Task: estimate the r2SCAN result for CaGaAl2 [Pnma].
Answer: volume 21.8 Å³/atom